[r²SCAN+U] Ba3Fe2TeO9 (P63mc): theoretical density = 6.40 g/cm³, E_compound − E_competing phases = -41 meV atom⁻¹
[r2SCAN meta-GGA] Sr2AuIn3 (Cm): theoretical density = 7.05 g/cm³, E_compound − E_competing phases = 20 meV atom⁻¹, cohesive energy per atom = 3.03 eV per atom, density of states at the Fermi energy = 0.48 per eV per atom
[r2SCAN meta-GGA] Rb3ThF7 (Cm): theoretical density = 4.25 g/cm³, E_compound − E_competing phases = 26 meV atom⁻¹, cohesive energy per atom = 4.96 eV per atom
[r2SCAN meta-GGA] Ho2Rh12As7 (P-3): theoretical density = 10.55 g/cm³, E_compound − E_competing phases = 9 meV atom⁻¹, density of states at the Fermi energy = 0.66 per eV per atom
[r²SCAN+rVV10] Sc3AsTe2 (C2/m): theoretical density = 5.46 g/cm³, E_compound − E_competing phases = 41 meV atom⁻¹, cohesive energy per atom = 4.91 eV per atom, density of states at the Fermi energy = 0.56 per eV per atom
[r2SCAN meta-GGA] Tl12Sb (Im-3): theoretical density = 10.61 g/cm³, E_compound − E_competing phases = 30 meV atom⁻¹, cohesive energy per atom = 2.10 eV per atom, density of states at the Fermi energy = 0.51 per eV per atom
[r2SCAN meta-GGA] Pb2OF2 (P4_2/nmc): theoretical density = 8.08 g/cm³, E_compound − E_competing phases = -12 meV atom⁻¹, cohesive energy per atom = 4.09 eV per atom [measured: density 8.16 g/cm³ (single crystal, measured density)]
[r2SCAN meta-GGA] MgSc2S3 (I4/mmm): theoretical density = 3.30 g/cm³, E_compound − E_competing phases = 37 meV atom⁻¹, cohesive energy per atom = 5.03 eV per atom, density of states at the Fermi energy = 0.34 per eV per atom
[r²SCAN+rVV10] BiNiSe (P2_13): theoretical density = 9.69 g/cm³, E_compound − E_competing phases = -1 meV atom⁻¹, cohesive energy per atom = 3.64 eV per atom, density of states at the Fermi energy = 0.46 per eV per atom
[rev-vdW-DF2] calcite-type NaNO3: theoretical density = 2.27 g/cm³, E_compound − E_competing phases = -245 meV atom⁻¹ [measured: density 2.26 g/cm³ (293 to 298 K)]
[r2SCAN meta-GGA] Hf3Si2 (P4/mbm): theoretical density = 10.96 g/cm³, E_compound − E_competing phases = -22 meV atom⁻¹, cohesive energy per atom = 6.58 eV per atom, density of states at the Fermi energy = 0.63 per eV per atom [measured: density 10.92 g/cm³ (U3Si2 type)]
[r2SCAN meta-GGA] quaternary Heusler VFeCoAl: theoretical density = 6.80 g/cm³, E_compound − E_competing phases = 11 meV atom⁻¹, cohesive energy per atom = 4.75 eV per atom, density of states at the Fermi energy = 0.35 per eV per atom
[r2SCAN meta-GGA] SrGa4 (I4/mmm): theoretical density = 5.81 g/cm³, cohesive energy per atom = 3.11 eV per atom, density of states at the Fermi energy = 0.185 per eV per atom
[r2SCAN meta-GGA] In2GeS4 (C2/m): theoretical density = 4.57 g/cm³, E_compound − E_competing phases = 80 meV atom⁻¹, cohesive energy per atom = 3.48 eV per atom
[r2SCAN meta-GGA] Nd2Mg (Cmcm): theoretical density = 5.44 g/cm³, E_compound − E_competing phases = 2 meV atom⁻¹, density of states at the Fermi energy = 0.98 per eV per atom
[r²SCAN+rVV10] Sc2OsPb (P4/mmm): theoretical density = 9.90 g/cm³, cohesive energy per atom = 5.55 eV per atom, density of states at the Fermi energy = 0.24 per eV per atom